Task: estimate the r2SCAN+rVV10 result for AgInI4 [I-4, No. 82].
Answer: net magnetization 0.0 μB per atom

Q: What does r²SCAN give for Cs2SiF6 [Fm-3m, No. 225]?
A: The net magnetization is 0.0 μB per atom.

Task: estimate the r²SCAN result for Sc3SnB [Pm-3m, No. 221].
Answer: net magnetization 0.0 μB per atom

Q: What does r²SCAN give for Sc3Au4Zn2 [I4/mmm, No. 139]?
A: The net magnetization is 0.0 μB per atom.